Computed values

crystal, system, method, length of the new Hf-O bond in the product [Å]
α-cristobalite SiO2(101) surface with a single-silanol density of 4.9 nm⁻², "reaction O-H* + Hf(NEtMe)4 → O-Hf(NEtMe)3* + HNEtMe (Hf(NEtMe)4 = tetrakis(ethylmethylamido)hafnium), 1.63 nm² cell", r2SCAN+rVV10, 1.97